Computed values

| Formula | Symmetry | Case | Theory | Remark | Result |
|---|---|---|---|---|---|
| a 5-atom Sb cluster on Ru(0001), with a full layer of H in fcc hollows | - | lowest form found, unreacted with the surface | RPBE | the same calculation in r2SCAN+rVV10 missed its lab check; a larger cell may hold a lower, longer shape | cluster binding energy per atom with respect to atoms in vacuum (> 0 if bound) 2.42 eV; fragmentation energy into adsorbed clusters of 3 and 2 atoms -0.62 eV |
| zinc-blende InP | F-43m | C on P's site next to P on In's site, in its lowest form at each charge | DFT-HSE06 | - | defect level E(0/-1) − Ev, hydrostatic strain with ΔV/V₀ = -1.5% 1.383 eV; defect level E(0/-1) − Ev, hydrostatic strain with ΔV/V₀ = +1.5% 1.265 eV; charge transition level ε(0/-1) relative to the VBM at -2% biaxial strain in the (001) plane, most favorable defect orientation 1.286 eV; charge transition level ε(0/-1) relative to the VBM at +2% biaxial strain in the (001) plane, most favorable defect orientation 1.071 eV; (0/-1) charge transition level above the VBM at -1% strain under uniaxial stress along [110], most favorable defect orientation 1.292 eV; (0/-1) charge transition level above the VBM at +1% strain under uniaxial stress along [110], most favorable defect orientation 1.296 eV |